compound & symmetry & case & functional & remark & result \\
\hline
isolated Al⁰–Au⁰ atom pair & - & lowest electronic state found, relative to the separate atoms & scalar-relativistic LDA & not checked against measurements & interaction energy (1.2 Å apart) 46.85 eV; interaction energy (1.3 Å apart) 28.60 eV; interaction energy (1.4 Å apart) 16.87 eV; interaction energy (1.5 Å apart) 9.232 eV; interaction energy (1.6 Å apart) 4.204 eV; interaction energy (1.8 Å apart) -1.269 eV \\
the gas-phase ion-pair formation e⁻ + TaCl3(OH) → TaCl3⁺ + OH⁻ + e⁻ & - & - & B2GP-PLYP-D3(BJ)//ωB97X-D3(BJ) & not checked against measurements & thermochemical threshold energy at 0 K 10.68 eV \\
reaction Ti(C2H4)CpCl2* → TiCpCl2* + C2H4* on Al-terminated γ-TiAl(110) & - & - & optB88-vdW//rev-vdW-DF2 & the same calculation in rev-vdW-DF2 missed its lab check & activation barrier from the adsorbed reactant 0.40 eV \\
atomic H adsorbed on Si-terminated C54-TiSi2(111) & - & - & rev-vdW-DF2 & - & net Bader charge on the adsorbate -0.60 e; work function change on adsorption (one adsorbate per 1.36 nm²) -0.01 eV; highest harmonic wavenumber of the adsorbate 1397 cm-1 \\
Ni(CH3CH(CH3)NC(CH2)NCH(CH3)CH3)(iPr-amd) adsorbed on Ni/Si-terminated NiSi(111) & - & iPr-amd: N,N'-diisopropylacetamidinate & optB88-vdW//rev-vdW-DF2 & the same calculation in rev-vdW-DF2 missed its lab check; some starts fell apart, so it may be short-lived & formation energy (against Ni(s), CH4(g), NH3(g) and H2(g)) 10.38 eV \\
scission of surface-bound AlH2(CH3) into surface-bound AlH2 and CH3 on the Al/Co termination of CoAl(110) & - & - & optB88-vdW//rev-vdW-DF2 & the same calculation in rev-vdW-DF2 missed its lab check; no saddle, as the path falls straight to the products & energy of the proposed path's top above the adsorbed reactant 1.09 eV; energy of the proposed path's top relative to the gas-phase reactant -2.41 eV \\
SiMe3(NMe2) adsorbed on amorphous SiO2 with 4.1 Si-CH3 per nm² & - & coverage 0.69 per nm², intact & r²SCAN+rVV10 & one small patch, and a learned potential made the glass & shortest nonbonded distance from adsorbate N to surface H 2.47 Å \\
an isolated pair of neutral B and Ti atoms & - & lowest electronic state found, spin-unrestricted & scalar-relativistic r²SCAN & - & expectation value of S² (0.8 Å apart) 0.76; expectation value of S² (0.9 Å apart) 0.76; expectation value of S² (1 Å apart) 0.76; expectation value of S² (1.1 Å apart) 0.75; expectation value of S² (1.2 Å apart) 0.75; expectation value of S² (1.3 Å apart) 0.75 \\
the gas-phase reaction GeCl3(NHiPr) → GeHCl3 + HN=CMe2 & - & - & ωB97M(2)//PBE0-D3(BJ) & not checked against measurements & reaction enthalpy at 298 K 105.5 kJ/mol \\
bare TiN(100) & - & Si atom (bonded to O and 3 C) of intact adsorbed SiMe3(OEt), coverage 0.86 per nm² & r²SCAN on r²SCAN+rVV10 geometries & - & Bader charge of Si (ground state) 2.89 e \\
amorphous InGaZnO4 of low density (5.24 g/cm³) & - & 9 O atoms (those within 4 Å of the defect) at interstitial H (charge -1; as H on metal; nearest metals Zn at 1.7 Å, Zn at 1.8 Å, Zn at 3.5 Å, Ga at 3.6 Å and In at 3.7 Å) & DFT (r2SCAN) & not checked against measurements; a learned potential made the glass; usually not the lowest form at this charge; includes a lasting rearrangement of the glass; without the cell's charged background, about 0.2 eV higher per unit of positive charge & mean initial-state O 1s binding-energy shift (relative to the same atoms without the defect) -0.26 eV \\
Gd-doped polar orthorhombic HfO2 (Pca2₁) with Gd on 6.25% of cation sites and charge-compensating vacancies on 1.56% of O sites & - & (001) film at -2% biaxial strain, one quasi-random Hf30Gd2O63 cell, single domain, axis 1 the long one and 3 along the polarization as counted from fluorite & r²SCAN+rVV10 & not checked against measurements & elastic constant C44 95 GPa; elastic constant C55 96 GPa; elastic constant C66 140 GPa \\
Ru(0001) (clean surface) & - & triethylaluminium adsorbed, 1.01 nm² cell & r²SCAN+rVV10 & - & shortest distance from the molecule's Al to the surface's Ru 2.51 Å; shortest distance from the molecule's C to the surface's Ru 2.24 Å; elongation of the molecule's most stretched Al-C bond on adsorption 19 %; net Bader charge of the adsorbed molecule 0.54 e \\
3C-silicon carbide & F-43m, No. 216 & point defect Gd_Si, charge -1, no free-carrier scattering, 1e20 defects/cm³ & PBEsol (partly with r²SCAN force constants) + T-matrix and Boltzmann transport & the same calculation in r2SCAN missed its lab check on dopants that give free carriers; the defect's scattering is probably a little low; from a small supercell, whose images affect the defect strongly & reduction of the lattice thermal conductivity at 300 K 67 %; added thermal resistivity at 300 K 4.3 m K/kW \\
bare Co(0001) slab & - & C atom (in CO; bonded to O, and to 3 Co of the surface) of reacted Mo(CO)6 (split into C5MoO5 (on Co) and CO (on Co)), coverage 1.19 per nm² & PBEsol ΔSCF on r²SCAN+rVV10 geometries & its lab check passed, but had no case like this; other products may be lower & core-level C 1s binding energy (from the Fermi level, calibrated to one measured line) 285.32 eV \\
180° domain wall of (010) orientation in ZrO2 in its polar orthorhombic Pca2_1 structure & - & with the tetragonal pattern reversed and the polar layers shifted by half a cell, at -3% biaxial strain across the polar axis & HSE06 on r²SCAN+rVV10 geometries & not checked against measurements; the cell's two walls differ & wall energy 216.7 mJ/m²; barrier for the whole wall to move one step (with oxygen staying in its cation tetrahedron) 171.0 mJ/m² \\
gaseous Y(iPr-fmd)2⁻ & - & singlet, anion of: bis(N,N'-diisopropylformamidinato)yttrium & B2GP-PLYP-D3(BJ)//ωB97X-D3(BJ) & a ground state's spin is unsure; more diffuse functions might bind the anion more; the ion is at best metastable & electronic energy of the triplet relative to the singlet 0.27 eV \\
C_S in free-standing monolayer Janus 2H-MoSSe & - & - & rev-vdW-DF2 & - & most stable charge with Fermi level in mid gap 0.00 e \\
BN & F-43m & vacancy of B next to a vacancy of N, charge -1, spin 1/2, about Cs symmetry, nucleus: B with 4 N at 1.47 to 1.59 Å, 3.05 Å from the atom with the most spin, mean of 2 alike & hybrid DFT (HSE06) & - & quadrupole coupling eQVzz/h of ¹¹B -1.30 MHz; field-gradient asymmetry η 0.08; net spin on the atom (in its Voronoi cell) -0.002 electrons; net s spin on the atom (in its PAW sphere) -0.001 electrons; net p spin on the atom (in its PAW sphere) -0.003 electrons \\
thermal ALD of Mo on Mo(110) from MoO2F2, then HI, then H2 & - & doses: 10 Pa for 2 s then 100 Pa for 10 s then 100 Pa for 10 s, with 5 s purges & a mean-field microkinetic model on r²SCAN+rVV10//rev-vdW-DF2 (worse than guessing on published processes) & this model missed its lab check; saturation is unsure, as dense layers rebuild the surface; no growth of Mo; that may be false, as this functional puts deposition too far uphill; not yet steady & net Mo growth per cycle (100 °C) 0.00 atoms/nm² \\
zinc-blende gallium phosphide & - & (Va_Ga–Va_P) defect complex, charge +2, spin 1, about Cs symmetry, nucleus: Ga with 4 P at 2.35 to 2.37 Å, 2.35 Å from the atom with the most spin & hybrid DFT (HSE06) & - & net spin on the atom (in its Voronoi cell) 0.006 electrons; net s spin on the atom (in its PAW sphere) -0.003 electrons; net p spin on the atom (in its PAW sphere) -0.003 electrons; net d spin on the atom (in its PAW sphere) 0.008 electrons \\
(111) surface of silicon with one F atop every top-layer Si atom & - & etch step F2(g) → F (on a further Si) + F (on its neighbour Si and a further Si), with the surface's Si-Si parted (the first reaction of F2 near the Si-Si back bond of (*Si)3SiF), 1.15 nm² cell & rev-vdW-DF2//r²SCAN+rVV10 & r2SCAN+rVV10 missed its lab check on barriers; another bond may react more easily & activation barrier (from the adsorbed state) 0.22 eV; transition-state energy (relative to the separated reactants) 0.14 eV; reverse barrier 5.49 eV; overall barrier (largest rise from any state to a later one) 0.22 eV \\
the gas-phase dissociative electron attachment e⁻ + Ge(SiCl3)Cl3 → GeCl3 + SiCl3⁻ & - & - & ωB97M-V//ωB97X-D3(BJ) & not checked against measurements & thermochemical threshold energy at 0 K -0.10 eV \\
hydrogenated amorphous silicon nitride (SiN:H) with 20% H & - & - & r²SCAN on r²SCAN+rVV10 cells & the glass is a bond-switching model & static dielectric constant 6.71; electronic dielectric constant 3.53 \\
Si dangling bond (backed by two Si and one O) with added NH2 near the interface of HfO2/SiO2 on Si(001) & - & 0.6 Å into the Si from interface 1, the upper (001) face of Si against SiO2 & hybrid DFT (HSE06) & one site in one model; the site was built around H, so may be tight; a lower structure may be missing; not checked against measurements & binding energy (positive if bound) relative to a free NH2 radical (charge 0 before and after) 3.90 eV; binding energy (positive if bound) relative to a free NH2 radical (Fermi level at the VBM of Si) 3.50 eV; binding energy (positive if bound) relative to a free NH2 radical (Fermi level at mid-gap of Si) 3.90 eV; binding energy (positive if bound) relative to a free NH2 radical (Fermi level at the CBM of Si) 3.90 eV \\
CH3C(N)(O)N* → CH3C(N)N* + O* on Cu(111) & - & - & harmonic transition-state theory on optB88-vdW//rev-vdW-DF2 & the same calculation in rev-vdW-DF2 missed its lab check on barriers & log10 of the forward rate constant in s⁻¹ (200 °C) 11.7; log10 of the forward rate constant in s⁻¹ (300 °C) 11.9; log10 of the forward rate constant in s⁻¹ (400 °C) 12.1; log10 of the backward rate constant in s⁻¹ (300 °C, per site at unit coverages) 0.4 \\
gaseous SnHI2⁻ & - & singlet, anion of: hydridodiiodotin & ωB97X-D3(BJ) & - & harmonic wavenumber (mode 1 of 6 in ascending order) 49 cm-1; harmonic wavenumber (mode 2 of 6 in ascending order) 166 cm-1; harmonic wavenumber (mode 3 of 6 in ascending order) 173 cm-1; harmonic wavenumber (mode 4 of 6 in ascending order) 524 cm-1; harmonic wavenumber (mode 5 of 6 in ascending order) 547 cm-1; harmonic wavenumber (mode 6 of 6 in ascending order) 1680 cm-1 \\
gaseous BCl2(O2CH) & - & name: dichloro(formato)borane & ωB97M-V without VV10//ωB97X-D3(BJ) & not checked against measurements & mean static electronic polarizability 8.88 Å³ \\
amorphous Al2O3 with 7.2 OH/nm² & - & reaction O-H* + Mo(PhEt)2 → O-Mo(PhEt)(PhEt·H)* (Mo(PhEt)2 = bis(ethylbenzene)molybdenum) at a full inhibitor layer of butylphosphonic acid (bound by BuPO3H2 + OH* → PC4H10O3* + H2O; 5.4 per nm²), less one molecule per cell,, 1.11 nm² cell, gas at 10 Pa & transition-state theory on r²SCAN+rVV10 & not checked against measurements; crowded by its periodic images; from a constrained structure, not a true saddle; one patch of a glass that a learned potential made; the final products' energy is unknown; the reference layer relaxed to a lower form; the slab has a lower form; with estimated vibrations & log10 of the net rate per site in s⁻¹, ignoring competing reactions (150 °C) -92.5; log10 of the net rate per site in s⁻¹, ignoring competing reactions (250 °C) -75.3; log10 of the net rate per site in s⁻¹, ignoring competing reactions (350 °C) -63.6 \\
hafnium nitride & Fm-3m, No. 225 & slip by 1/2[1-10] on the (111) plane & PBEsol on r²SCAN geometries & not checked against measurements & unstable stacking fault energy (relaxed only along the normal) 2224 mJ/m² \\
gas-phase DEA reaction AsCl2(SH) + e⁻ → AsCl(SH) + Cl⁻ & - & - & B2GP-PLYP-D3(BJ)//ωB97X-D3(BJ) & not checked against measurements & thermochemical threshold energy at 0 K -0.42 eV \\
(2×1)-reconstructed Si0.5Ge0.5(100) surface with each dimer atom terminated by one chlorine atom & - & etch step (*Ge)2(*GeCl)SiCl → the surface without it + SiCl2(g) (SiCl2 leaving, with its neighbour's Cl), at the Si that starts bonded to Cl at 2.04, Ge at 2.38, Ge at 2.39 and Ge at 2.46 Å, whose 2.39 Å bond breaks, whose 2.38 Å bond breaks, whose 2.46 Å bond breaks, 1.22 nm² cell & rev-vdW-DF2//r²SCAN+rVV10 & r2SCAN+rVV10 missed its lab check on barriers; for the first to leave a perfect terrace; its electronic state is in doubt; one random arrangement of the alloy & activation barrier 3.02 eV; reverse barrier (from the adsorbed products) 0.39 eV \\